| Crystal | Case | Method | Remark | Result |
|---|---|---|---|---|
| pristine Ru(0001) | reaction C7H18NSi* → CH2* + C6H16NSi* at a full inhibitor layer of (diethylamino)trimethylsilane (bound by SiMe3(NEt2) → SiC7H18N* + ½ H2; 1.9 per nm²), surface cell area 1.57 nm² | transition-state theory on rev-vdW-DF2//r2SCAN+rVV10 | r2SCAN+rVV10 missed its lab check on layers' densities and losses; faster ways of decomposing weren't searched; the product can fall back, so it assumes a further step that takes 1 s; the products may lie far above their lowest places; with estimated vibrations | base-10 logarithm of the per-site net rate in s⁻¹ at 150 °C, assuming no competing reactions 1.8; base-10 logarithm of the per-site net rate in s⁻¹ at 250 °C, assuming no competing reactions 1.3; base-10 logarithm of the per-site net rate in s⁻¹ at 350 °C, assuming no competing reactions 1.0; base-10 logarithm of the per-site net rate in s⁻¹ at 450 °C, assuming no competing reactions 0.8 |
| bare W(110) | reaction C6H5S* + H2O → PhSH + OH* at a full inhibitor layer of benzenethiol (bound by PhSH → C6H5S* + ½ H2; 2.0 per nm²), 1.48 nm² cell | RPBE//r2SCAN+rVV10 | r2SCAN+rVV10 missed its lab check on layers' densities and losses | ETS − EIS, with the adsorbed state as initial state (IS) 1.30 eV; apparent barrier (transition state vs. separated reactants) 1.39 eV; adsorbed-product state energy with respect to the isolated reactants 1.18 eV; E(separated products) − E(separated reactants) 1.78 eV; overall reaction energy, separated reactants to separated products (annealed surface) 1.47 eV; reaction energy for desorption of the gaseous product 0.60 eV |
| amorphous HfO2 with 6.7 OH per nm² | reaction O-H* + HfCp(OMe)3 → O-Hf(OMe)3* + CpH (HfCp(OMe)3 = (cyclopentadienyl)trimethoxohafnium) at a full inhibitor layer of aniline (bound by aniline + OH* → C6H6N* + H2O; 4.2 per nm²), less one molecule per cell,, 1.19 nm² cell | optB88-vdW//r2SCAN+rVV10 | not checked against measurements; a higher saddle may lie on the way; one patch of a glass that a learned potential made; the top may be a constrained point on the way into the layer | apparent barrier (transition state vs. separated reactants) -0.36 eV; ETS − EIS, with the adsorbed state as initial state (IS) 0.85 eV; inhibitor-induced shift in transition-state energy (inhibited minus uninhibited surface, each at its best site) 1.27 eV |
| methylated amorphous SiO2 (a model of SiOCH), with 2.8 Si-CH3 and 1.4 OH per nm² | reaction [C7H18NO2Si]* + Ru(tmm)(CO)3 → [C7H18NO2Si]Ru(tmm)(CO)2* + CO (Ru(tmm)(CO)3 = tricarbonyl(trimethylenemethane)ruthenium) at a full inhibitor layer of (3-aminopropyl)triethoxysilane (bound by APTES + H* → SiC7H18NO2* + C2H6O; 0.7 per nm²), 1.45 nm² cell | r2SCAN+rVV10 | an unconfirmed saddle; one patch of a glass that a learned potential made; the slab may have a lower form | r‡(Ru–N) for the reacting atoms 2.80 Å; r‡(Ru–C) for the reacting atoms 2.49 Å |